Calculated properties

Au2Al2SeS3 [C2] / AK13 / mean electronic relative permittivity: 6.181 / long-wavelength refractive index (mean over directions): 2.486
zinc metasilicate [Ibam, #72], -1% [001] uniaxial strain / AM05 / mean electronic relative permittivity: 2.650 / long-wavelength refractive index (mean over directions): 1.628; vs experimental value: unstrained ZnSiO3 (amorphous): refractive index = 1.65 (at 589 nm)
RbZnP [P-6m2, #187] / PBEsol (remark: doubtful) / mean electronic relative permittivity: 8.261 / long-wavelength refractive index (mean over directions): 2.874
InAlB2N4 [P3m1, #156] / r2SCAN (remark: doubtful) / mean electronic relative permittivity: 5.692 / long-wavelength refractive index (mean over directions): 2.386